- Ni2MnIn (Fm-3m), neutral antisite Mn on the Ni sublattice, 32-site supercell, all Δμ = 0 relative to the elemental phases: PET-OMat-S (machine-learned potential) defect formation enthalpy ΔHf 1.0 eV
- TiCoSi (P31m), neutral Co vacancy, 27-atom cell, from the pure elements: PBE defect formation enthalpy ΔHf 2.4 eV
- Ta2NbWAl12 (Pmmm), neutral antisite W on the Ta sublattice, 32-site supercell, all Δμ = 0 relative to the elemental phases: PBEsol defect formation enthalpy ΔHf 0.9 eV
- HgZnTe2 (P3m1), neutral antisite Te on the Hg sublattice, 36-site supercell, all Δμ = 0 relative to the elemental phases: PBEsol defect formation enthalpy ΔHf 1.7 eV
- GeSiC (P3m1), neutral C-on-Ge antisite (next to 4 C), 24-atom cell, from the pure elements: PBEsol (remark: doubtful) defect formation enthalpy ΔHf 3.0 eV
- InGaPSb (P2221), neutral antisite In on the Sb sublattice, 32-site supercell, all Δμ = 0 relative to the elemental phases: SevenNet-0 (machine-learned potential) defect formation enthalpy ΔHf 0.7 eV
- Mg2Mo3O8 (P63mc), neutral missing O atom (next to 1 Mg and 2 Mo), 26-site supercell, all Δμ = 0 relative to the elemental phases: LDA (remark: doubtful: it includes the strain energy of another functional's geometry) defect formation enthalpy ΔHf 5.5 eV
- Ge5Si (R3), neutral Si vacancy (site 1 of 2), 24-atom cell, Ge-rich: rev-vdW-DF2 (remark: doubtful: it includes the strain energy of another functional's geometry) defect formation enthalpy ΔHf 1.9 eV
- In2AlGaN4 (Pm), neutral missing N atom (next to 1 Al, 2 Ga and 1 In), 32-site supercell, all Δμ = 0 relative to the elemental phases: PET-OMat-S (machine-learned potential) defect formation enthalpy ΔHf 2.4 eV
- Hf5N5O2 (C2/m), neutral missing O atom, 36-site supercell, all Δμ = 0 relative to the elemental phases: PBE defect formation enthalpy ΔHf 6.0 eV
- WReO6 (P4/mmm), neutral Re vacancy, 32-atom cell, from the pure elements: PW91 (remark: doubtful: it includes the strain energy of another functional's geometry) defect formation enthalpy ΔHf 12.4 eV
- CoNiSi4 (R-3m), neutral Co vacancy, 24-atom cell, from the pure elements: SevenNet-l3i5 (machine-learned potential) defect formation enthalpy ΔHf 2.1 eV
- ZnGa6SiN8 (P-42m), neutral N vacancy (next to 3 Ga and 1 Si), 32-atom cell, from the pure elements: SevenNet-0 (machine-learned potential) defect formation enthalpy ΔHf 4.3 eV
- γ-GaSe (R3m), neutral Ga-on-Se antisite (site 1 of 2), 28-atom cell, Ga-rich: PBE+D3 (remark: doubtful: it includes the strain energy of another functional's geometry) defect formation enthalpy ΔHf 1.7 eV
- 2H-ScCuO2 (P63/mmc), neutral missing O atom, 32-site supercell, all Δμ = 0 relative to the elemental phases: PBE defect formation enthalpy ΔHf 5.3 eV
- BaIr2P2 (I4/mmm), neutral Ir-on-P antisite, 25-atom cell, from the pure elements: r2SCAN (remark: doubtful: it includes the strain energy of another functional's geometry) defect formation enthalpy ΔHf 1.3 eV
- HfMoSe3Te (P3m1), neutral antisite Te on the Hf sublattice, 24-site supercell, all Δμ = 0 relative to the elemental phases: rev-vdW-DF2 defect formation enthalpy ΔHf 3.5 eV
- Th2N2Se (I4/mmm), neutral missing Th atom, 25-site supercell, all Δμ = 0 relative to the elemental phases: MACE-MPA-0+D3(BJ) (machine-learned potential) defect formation enthalpy ΔHf 10.8 eV
- BaSrTa2O6 (P4/mmm), neutral missing O atom (site 3 of 3), 30-site supercell, all Δμ = 0 relative to the elemental phases: PBEsol defect formation enthalpy ΔHf 6.4 eV
- NaCl-type InTe, neutral antisite In on the Te sublattice, 32-atom simulation cell, Te-rich chemical potentials: PBE (remark: doubtful: it includes the strain energy of another functional's geometry) defect formation enthalpy ΔHf 1.2 eV
- CrF3 (R-3c), neutral missing F atom, 32-atom simulation cell, Cr-rich chemical potentials: PBEsol defect formation enthalpy ΔHf 1.2 eV
- MgCd2ZnS4 (Pm), neutral native S interstitial, -1.2% biaxial strain in the (001) plane ({10-10} of the parent hexagonal lattice), 32-atom supercell, relative to the pure elements: r2SCAN (remark: doubtful: it includes the strain energy of another functional's geometry) defect formation enthalpy ΔHf 1.1 eV
- CaF2 (Fm-3m), neutral missing F atom, 24-atom simulation cell, Ca-rich chemical potentials: LDA (remark: doubtful: it includes the strain energy of another functional's geometry) defect formation enthalpy ΔHf 0.8 eV
- HfTiO4 (P21), neutral missing O atom (site 3 of 4), 24-site supercell, all Δμ = 0 relative to the elemental phases: PBE defect formation enthalpy ΔHf 5.4 eV
- MgGa2GeN4 (I-4), neutral Ge vacancy, 40-atom cell, from the pure elements: LDA (remark: doubtful: it includes the strain energy of another functional's geometry) defect formation enthalpy ΔHf 9.5 eV
- Hf2Ga (I4/mcm), neutral native Ga interstitial, 24-atom simulation cell, Hf-rich chemical potentials: PET-OMAD-S (machine-learned potential) defect formation enthalpy ΔHf 3.6 eV
- TiGeO4 (P-421m), neutral missing O atom (next to 2 Ge and 1 Ti), 24-site supercell, all Δμ = 0 relative to the elemental phases: LAK (remark: doubtful: it includes the strain energy of another functional's geometry) defect formation enthalpy ΔHf 5.0 eV
- In2GaAlO6 (R3), neutral Al-on-Ga antisite, 40-atom cell, from the pure elements: PET-OMAD-S (machine-learned potential) defect formation enthalpy ΔHf -2.8 eV
- ZnS (Cm), neutral native S interstitial, 30-atom simulation cell, Zn-rich chemical potentials: PBEsol+D3 defect formation enthalpy ΔHf 3.8 eV
- Pb3ZrTi2O9 (Cmm2), neutral missing O atom (next to 1 Ti), 30-site supercell, all Δμ = 0 relative to the elemental phases: PBE defect formation enthalpy ΔHf 5.0 eV
- zinc-blende BAs, neutral Li interstitial, 54-atom simulation cell, B-rich chemical potentials: PBEsol (remark: doubtful: it includes the strain energy of another functional's geometry) defect formation enthalpy ΔHf 1.4 eV
- LiNO3 (R-3c), neutral missing N atom, 40-site supercell, all Δμ = 0 relative to the elemental phases: PBEsol+D3 (remark: doubtful: it includes the strain energy of another functional's geometry) defect formation enthalpy ΔHf 3.3 eV